{"formula": "adsorbate-free rutile-type SnO2(110)", "case": "ordered monolayer of the carboxylic acid C7HF5O2 (R-COOH → RCOO* + H*, R = pentafluorophenyl, H* on a surface anion), surface density 1.86 molecules per nm², 2 in each cell", "xc": "optB88-vdW on rev-vdW-DF2 geometries", "remark": "not checked against measurements; sensitive to the slab's thickness", "energy of reaction per attached molecule starting from the unfunctionalised substrate and the gas (negative if downhill) [eV]": -3.08}
{"formula": "polar-face SiO2/4H-SiC structure with one C atom near the interface replaced by O", "case": "4.2 Å from the SiO2/4H-SiC(0001) Si-face interface (interface 1), on the 4H-SiC side", "xc": "TASK", "remark": "one site in one model; shallow levels aren't counted", "stable charge state at the VBM of 4H-SiC [e]": 2, "q at EF = E_CBM (4H-SiC) [e]": 0.00}
{"formula": "bare monoclinic-phase HfO2 (001) substrate", "case": "surface Hf atom (bonded to 6 O; 0.8 Å below the adsorbate-free surface's top heavy atom) beside intact adsorbed RuCp2, adsorption density 0.95 nm⁻²", "xc": "r2SCAN ΔSCF on r2SCAN+rVV10 geometries", "remark": "its lab check passed, but had no case like this; the surface is metastable, as it has a lower form; a bond of the surface opens; less sure for a transition metal in a compound", "Hf 4f7/2 binding energy shift relative to the substrate peak [eV]": -0.25, "Hf 4f7/2 initial-state shift vs. the substrate line [eV]": -0.35, "final-state (screening) contribution to the Hf 4f7/2 binding energy shift from the substrate line [eV]": 0.10}
{"formula": "Cu-Al compound CuAl", "sg": "C2/m", "case": "F at a vacancy of Cu near Cu on Al's site, replacing one 4i Al atom whose nearest neighbor is Cu at 2.43 Å, cell with β = 125°", "xc": "DFT-PBEsol", "remark": "not checked against measurements", "formation energy relative to that of off-center F on Al's site, at the 4i Al site whose nearest neighbor is Cu at 2.43 Å [eV]": -0.38}
{"formula": "vapor-phase ligand metathesis of GeH2Cl2 with BH3 giving GeH3Cl and BH2Cl", "xc": "ωB97X-D3(BJ)", "entropy of reaction at 298 K and 1 bar [J/(mol K)]": 9.6, "zero-point energy correction to the reaction enthalpy [kJ mol⁻¹]": 2.1}
{"formula": "rock-salt TiC", "sg": "Fm-3m", "case": "substitutional Nb impurity at the Ti site", "xc": "DFT-PBEsol", "remark": "not checked against measurements", "change in defect formation energy at -1.5% volumetric strain under hydrostatic deformation [meV]": 64, "change in defect formation energy at +1.5% volumetric strain under hydrostatic deformation [meV]": -60, "ΔEf at -2% biaxial strain in the (001) plane [meV]": 152, "ΔEf at +2% biaxial strain in the (001) plane [meV]": -106, "ΔEf at -1% strain under uniaxial stress along [100] [meV]": 29, "ΔEf at +1% strain under uniaxial stress along [100] [meV]": -24}
{"formula": "a-InGaZnO4 obtained at a quenching rate of 270 K ps⁻¹", "case": "In atom (neighbours O at 2.05, 2.06, 2.10, 2.21 and 2.22 Å; nearest metal Ga at 3.30 Å; 6.01 Å from the defect) at an O vacancy holding one H (charge 0; as H on metal; the missing O was bonded to 2 In and 1 Ga; nearest metals In at 2.0 Å, In at 2.1 Å, Ga at 2.2 Å, Ga at 3.4 Å and In at 3.5 Å)", "xc": "HSE06 on r2SCAN geometries", "remark": "a learned potential made the glass; the structure isn't a minimum in HSE06; this form is never the stable one in HSE06", "s-like net spin within the atom's PAW radius [electrons]": 0.001, "p spin population ρp inside the atom's PAW sphere [electrons]": 0.002, "d spin density integrated over the atom's PAW sphere [electrons]": 0.001}
{"formula": "unsupported 6-cation-layer (010) slab cleaved from ferroelectric o-HfO2 (Pca21)", "case": "polar axis c, 2×1 cell, bare, doped with 2 Gd for Hf and 1 O vacancy per 53 Å² cell, dopants in the second cation layer at the face with the higher vacuum level before doping", "xc": "r2SCAN on r2SCAN+rVV10 geometries", "remark": "the same calculation in r2SCAN+rVV10 missed its lab check; includes the doped film's leaving its phase with the dopants in the middle", "energy of segregation from the middle of the film (negative if exothermic) [eV per Gd]": 0.068}
{"formula": "otherwise H-covered Si(001)-2×1", "case": "reaction GeH3SiH3(g) → GeH2SiH3* + H* (dissociative adsorption) at neighbouring atoms of two dimers in one row (bare Si and bare Si), 2.36 nm² cell", "xc": "HSE06-D3(BJ)//r2SCAN+rVV10", "remark": "r2SCAN+rVV10 missed its lab check on barriers", "activation energy from the adsorbed state [eV]": 0.10, "ETS relative to separated reactants [eV]": -0.52, "activation energy for the back reaction [eV]": 2.43, "overall reaction barrier, maximum energy rise from any state to a subsequent state [eV]": 0.10}
{"formula": "a-In-Ga-O (cation ratio In:Ga = 1:1)", "case": "O atom (bonded to 3 In; 3.39 Å from the defect) at interstitial H (charge -1; as a hydroxyl; nearest metals Ga at 2.3 Å, Ga at 2.6 Å, In at 2.6 Å, Ga at 2.7 Å and In at 2.7 Å)", "xc": "LAK on r2SCAN geometries", "remark": "such values missed their lab check; a learned potential made the glass; metals trap two of the electrons, and in HSE06 such forms are almost never as stable as charge +1; includes a lasting rearrangement of the glass", "¹⁷O QCC (C_Q) [MHz]": 4.43}
{"formula": "gas-phase dissociation MgCp(SiH3) → MgCp + SiH3", "xc": "ωB97M-V//ωB97X-D3(BJ)", "remark": "not checked against measurements", "BDE at 0 K [eV]": 2.74}
{"formula": "the gas-phase oxygen transfer Rh(Me-amd)(CO)2 + N2O → RhO(Me-amd)(CO)2 + N2", "case": "Me-amd: N,N'-dimethylacetamidinate", "xc": "ωB97M-V//ωB97X-D3(BJ)", "remark": "this method missed its lab check on activation energies; part of the path wasn't followed, so the barrier may be higher; a far lower saddle may exist", "activation enthalpy at 298 K relative to the separated reactants on the singlet surface [kJ mol⁻¹]": 175.0}
{"formula": "w-AlN", "case": "defect pair of a substitutional Ge impurity at the Al site and a substitutional Mg impurity at the Al site, charge +1, spin 1/2, about Cs symmetry, nucleus: Al with 4 N at 1.87 to 1.91 Å, 1.91 Å from the atom with the most spin, mean of 2 alike", "xc": "DD-PBE0 on HSE06 geometries", "remark": "the isotropic part lacks core polarization", "isotropic ²⁷Al HFCC [MHz]": -25.9, "b(²⁷Al) = (A∥ − A_iso)/2 [MHz]": 1.01}
{"formula": "COOH adsorbed on Ru(0001) precovered with 1.3 hfac per nm²", "case": "1.59 nm² cell, hfac: hexafluoroacetylacetonate", "xc": "optB88-vdW//rev-vdW-DF2", "remark": "the same calculation in rev-vdW-DF2 missed its lab check on clean surfaces; the clean surface's cell may differ in width", "coverage-induced change in adsorption energy from the clean surface (positive if weaker) [eV]": -0.12}
{"formula": "rhombohedral LaAlO3", "case": "defect pair of a substitutional Mg impurity at the Al site and a vacant O site, charge -1, atom: Al with 5 O at 1.91 Å, 1.9 Å from the defect", "xc": "r2SCAN ΔSCF", "remark": "such values missed their lab check, which had only other elements", "EB(Al 2p) − EB(Al 2p, perfect crystal) [eV]": -0.67, "Al 2p BE shift due to initial-state effects, relative to the perfect lattice [eV]": -0.11, "final-state contribution to the Al 2p core-level shift relative to the perfect crystal [eV]": -0.56}
{"formula": "fragmentation of surface-bound Ru(cyclo[CCHCHCHCH]) into Ru and cyclo[CCHCHCHCH] adsorbates on the (110) face of RuAl (Al/Ru-terminated)", "xc": "harmonic transition-state theory on optB88-vdW//rev-vdW-DF2", "remark": "the same calculation in rev-vdW-DF2 missed its lab check on barriers; an adsorbate's ring lies on the surface, and has nearly left its metal; no saddle, and the path may rise further", "log10 of the forward rate constant in s⁻¹ at 200 °C": -3.8, "log10 of the forward rate constant in s⁻¹ at 300 °C": -0.8, "log10 of the forward rate constant in s⁻¹ at 400 °C": 1.3}
{"formula": "tetragonal SrTiO3", "sg": "I4/mcm", "case": "Ir on Ti's site, charge 0, spin 1/2, about C1 symmetry", "xc": "r2SCAN on HSE06 geometries", "remark": "some of the distortion may be the host's own", "integrated spin density summed over all Ir sites [electrons]": 0.59, "integrated spin density summed over all O sites [electrons]": 0.40, "integrated spin density summed over all Sr sites [electrons]": 0.00, "integrated spin density summed over all Ti sites [electrons]": 0.00}
{"formula": "aqueous hydrolysis of the silicon–nitrogen bond by H2O in silicon nitride modeled as the Si(NH2)2(OH)-NHSiH3 cluster", "case": "no extra explicit waters, [etchant] = 1 mol/L, by an associative mechanism", "xc": "ωB97M-V/C-PCM//B3LYP-D4", "remark": "this method missed its lab check; the change with temperature is unreliable; probably overstates the barrier, as another protonated group would leave first; ωB97M-V's Si-N barriers are far below those from measured etch rates", "log₁₀(k_TST/s⁻¹) per bond (pure H₂O, 80 °C)": -3.8, "log₁₀(k_TST/s⁻¹) per bond (pure H₂O, 160 °C)": -1.5}
{"formula": "Mo(C5H5) fragments adsorbed on Mo(110)", "case": "cell cross-section 1.12 nm^2", "xc": "rev-vdW-DF2", "remark": "a lone adsorbate has a lower form", "φ (coverage 0.9 nm⁻²) [eV]": 4.47, "average Bader charge per adsorbate at a coverage of 0.9 nm⁻² [e]": 0.05}
{"formula": "Mg/Mo co-substituted Pca2₁ HfO2 (Mg on 6.25% of cation sites, Mo on 6.25% of cation sites)", "case": "zero stress, single Hf28Mg2Mo2O64 SQS, single domain, axis 1 ∥ long axis, axis 3 ∥ P (fluorite reference)", "xc": "r2SCAN+rVV10", "clamped-ion piezoelectric constant e33 [C/m2]": 0.60, "internal-strain term of e33 [C/m2]": -2.13, "frozen-ion elastic constant C33 [GPa]": 450}
{"formula": "atomic H adsorbed on RhSi(011) (MnP-type, indexed with b < a < c, Si termination) pre-dosed to 8.2 I per nm²", "case": "cell cross-section 1.58 nm^2", "xc": "optB88-vdW//rev-vdW-DF2", "remark": "the same calculation in rev-vdW-DF2 missed its lab check on clean surfaces", "formation energy w.r.t. H2 gas [eV]": -0.17, "coverage-induced change in adsorption energy from the clean surface (positive if weaker) [eV]": 0.15}
{"formula": "vanadium nitride VN", "sg": "P-6m2", "case": "Mo(i) diffusion", "xc": "optB86b-vdW on r2SCAN geometries", "remark": "not checked against measurements; a lower path may be missing", "Em in the (001) plane [eV]": 2.47, "Em (3D), upper bound [eV]": 3.09, "formation energy of the highest transition state for Mo migration, referenced to bulk Mo [eV]": 12.82, "migration barrier for purely interstitial diffusion, without occupying a host lattice site [eV]": 1.42}
{"formula": "hafnon (HfSiO4)", "case": "defect pair of a Si-on-Hf antisite defect and a substitutional Y impurity at the Hf site, charge -2, spin 1/2, about C1 symmetry, nucleus: Y with 8 O at 2.18 to 2.39 Å, part of the defect, 3.2 Å from the atom with the most spin", "xc": "hybrid DFT (HSE06)", "remark": "the isotropic part lacks core polarization", "smallest-magnitude principal value of the ⁸⁹Y hyperfine tensor [MHz]": -0.78, "yttrium-89 principal hyperfine coupling of intermediate magnitude [MHz]": -0.89, "largest-magnitude principal value of the ⁸⁹Y hyperfine tensor [MHz]": -1.25}
{"formula": "EtOH adsorbed on fluorinated α-Al2O3(0001), with 5.1 terminal F and 5.1 bridging F per nm²", "case": "molecularly adsorbed at 0.73 per nm²", "xc": "r2SCAN+rVV10", "remark": "a bond of the surface opens", "Bader charge on the adsorbate (net, positive for electron loss) [e]": 0.02, "adsorption-induced vacuum level shift [eV]": -1.32}
{"formula": "pristine Al(111)", "case": "C atom (in C3H9Si; bonded to 3 H and Si; one of 3 alike) of the adsorbed product of the step SiHMe3 → SiMe3* + H*, adsorption density 0.91 nm⁻²", "xc": "RPBE ΔSCF on r2SCAN+rVV10 geometries", "remark": "its lab check passed, but had no case like this; the product may have lower forms", "C 1s core-level binding energy (CLBE, Fermi-level reference, aligned to one measured peak) [eV]": 284.02}
{"formula": "N vacancy close to the GaN(0001)/Al2SiO5 interface", "case": "0.8 Å into the GaN from interface 2, the N face, (000-1), of GaN against Al2SiO5, total charge +1, reaction: among the atoms of the N vacancy + H2, a step that breaks Ga-H and Si-H and forms Ga-H and Si-H", "xc": "DFT (r2SCAN)", "remark": "one path at one site in one model; a more direct path may be much lower; only H's modes are counted, with one too many at the saddle; not checked against measurements", "zero-point energy correction to the forward activation energy, with hydrogen [eV]": -0.006, "ZPE correction to the forward barrier (D) [eV]": -0.004, "zero-point energy correction to the reverse barrier for hydrogen [eV]": -0.006, "ΔZPE of the reverse barrier with deuterium [eV]": -0.004, "ΔE_ZPE (reaction, H) [eV]": 0.000, "zero-point energy contribution to ΔE of reaction, with deuterium [eV]": 0.000}
{"formula": "amorphous In-Ga-Zn oxide (In:Ga:Zn = 2:1:3)", "case": "Zn atom (bonded to 5 O; 2.61 Å from the defect) at an O vacancy holding two H (charge +2; as one H on metal and a hydroxyl; the missing O was bonded to 3 In and 1 Zn; nearest metals In at 2.0 Å, Zn at 2.3 Å, In at 2.4 Å, In at 2.8 Å and Zn at 2.8 Å)", "xc": "DFT (r2SCAN)", "remark": "such values missed their lab check; a learned potential made the glass", "zinc-67 quadrupolar coupling C_Q [MHz]": 13.3, "asymmetry parameter of the nuclear quadrupole interaction": 0.65}
{"formula": "Ni-Al compound Ni2Al3", "sg": "P-3m1", "case": "substitutional Ag impurity at the Ni site", "xc": "optB86b-vdW on r2SCAN geometries", "remark": "not checked against measurements", "Ag impurity formation energy, referenced to bulk Ag and bulk Ni [eV]": 1.67}
{"formula": "amorphous SiO2 with an OH coverage of 4.1 nm⁻²", "case": "etch step (*O)2Si(OH)2 + HF(g) + HF(g) → (*O)2SiF(OH) + HF(g) + H2O(g) (HF replacing OH, with a second HF as the proton's relay), 1.45 nm² cell, Si site starting with 1.60, 1.63, 1.64 and 1.64 Å bonds to O", "xc": "ωB97M-V//r2SCAN+rVV10", "remark": "r2SCAN+rVV10 missed its lab check on barriers; a higher saddle may lie on the way; one patch of a glass that a learned potential made; one site of one small amorphous model; the surface is metastable, as it has a lower form", "activation energy from the adsorbed state [eV]": 0.76, "transition state energy with respect to the separated reactants [eV]": -0.36, "reverse activation barrier relative to the adsorbed products [eV]": 0.67, "overall energy barrier, desorption included (largest energy rise from any state to any later state) [eV]": 0.91}
{"formula": "pristine Co(0001)", "case": "C atom (bonded to 3 F and C) of intact adsorbed CF3COOH, adsorption density 1.19 nm⁻²", "xc": "r2SCAN+rVV10", "shortest C–F bond length [Å]": 1.34, "largest bonded C–F distance [Å]": 1.35, "d_C-C [Å]": 1.52, "height z (z = 0 at the top heavy atom of the adsorbate-free surface) [Å]": 3.1}
{"formula": "a-InGaZnO (In:Ga:Zn = 3:2:1)", "case": "O atom (bonded to 1 Ga and 3 Zn; 2.70 Å from the defect) at interstitial H (charge -1; as a hydroxyl; nearest metals In at 2.4 Å, Zn at 2.4 Å, In at 2.5 Å, Ga at 2.6 Å and In at 3.1 Å)", "xc": "HSE06 on r2SCAN geometries", "remark": "such values missed their lab check; a learned potential made the glass; metals trap two of the electrons, and in HSE06 such forms are almost never as stable as charge +1; the sign means little, as η is near 1", "¹⁷O QCC (C_Q) [MHz]": 3.97}
{"formula": "aqueous conversion of [WO2(C2H2O3)(OH)]⁻ (distorted square pyramidal, singlet, ligand bound by 1 alcohol O and 1 carboxyl O) to [WO2(C2H2O3)(OH)(H2O)]⁻ (octahedral, singlet, ligand bound by 1 alcohol O and 1 carboxyl O)", "case": "balanced by liquid water; ligand, in any protonation state: glycolate", "xc": "r2SCAN-D4/SMD//B3LYP-D4 with no outer waters", "remark": "not checked against measurements", "Gibbs energy change under standard-state conditions at 25 °C [kJ mol⁻¹]": 14.6}